We ran r2SCAN meta-GGA on the (0001) face of Ba2 Ca7 [P-31m] (9.7 Å film) and found that its work function is 2.9 eV.
When a neutral Te vacancy ($\mathrm{V_{Te}}$) (site 1 of 2) in Se2 Te4 W3 [P-6m2] (36-atom cell, from the pure elements) is calculated with HSE06 hybrid DFT (remark: doubtful: it includes the strain energy of another functional's geometry), the formation energy is 2.5 eV.
We ran r2SCAN meta-GGA on Li substituting for Mg (next to 6 Ga and 6 Mg) in Mg2Ga [P-62m] (1 in 24) and found that its density of states within about 0.4 eV of the Fermi level is 0.364 states/eV per atom.
When P incorporated on the S sublattice ($\mathrm{P_{S}}$) (site 5 of 7) in S7 Ta2 Te1 W2 [P3m1] (1 in 21) is calculated with r2SCAN+D3(BJ), the lattice constant a is 3.291 Å, the mean distance from the doped site to its 3 nearest neighbours is 2.444 Å and the change in volume per atom is -0.120 %.
When C5 Ta4 V5 W1 [P3m1] is calculated with PET-OMAD-S (machine-learned potential), the elastic constant C44 is 70.24 GPa and the Poisson's ratio (Hill average) is 0.310.
We ran r2SCAN meta-GGA on a neutral U vacancy in UAs [Pm-3m] (32-atom cell) and found that its density of states within about 0.4 eV of the Fermi level is 0.800 states/eV per atom, its spin polarisation near the Fermi level is 85.97 %, its net spin moment of the cell is 41.66 μB and its largest spin moment on one atom is 2.505 μB.
We ran r2SCAN meta-GGA on the neutral P self-interstitial ($\mathrm{P_{i}}$) in Al4 As3 Ga4 P5 [Pmm2] (32-atom cell, from the pure elements) (remark: doubtful) and found that its formation energy is 3.5 eV.
When Pt2 Y1 Zn1 [P4/mmm] is calculated with DFT (PBEsol), the density of states within about 0.4 eV of the Fermi level is 0.248 states/eV per atom.